Computed values

According to PBEsol+SOC, tetragonal Nb2Al [I4/mmm, #139] has a mean atomic volume of 17.0 A^3/atom.